At the rev-vdW-DF2 level, the band of the bend of CH bonded to two C and Hf (mixed with the C-C stretch of CH bonded to two C and Hf; the 4th highest in wavenumber of 6 such; 2 modes per cell) at the reacting site after the step O-H* + (O)2Hf(C5H5)(NMe2)* → (O)3Hf(C5H5)* + HNMe2 (earlier: HfCp(NMe2)3 binds at O-H and loses NMe2 as HNMe2, then the grafted group loses NMe2 as HNMe2 to another O-H) on amorphous SiO2 with 4.1 OH per nm² (1.5 nm² cell) (remark: such values missed their lab check in r2SCAN+rVV10; one small patch, and a learned potential made the glass; the product may have lower forms) shows a harmonic wavenumber (intensity-weighted mean) of 1008 cm-1.

According to rev-vdW-DF2, the band of the bend of CH bonded to two C (mixed with the C-C stretch of CH bonded to two C; the 4th highest in wavenumber of 9 such; one mode per cell) at the reacting site after the step Si-H* + SiPh(OMe)3 → Si-SiPh(OMe)2* + MeOH on Si(100)-(2×1), with one H on each dimer atom (1.2 nm² cell) (remark: the product may have lower forms) has a harmonic wavenumber of 1066 cm-1.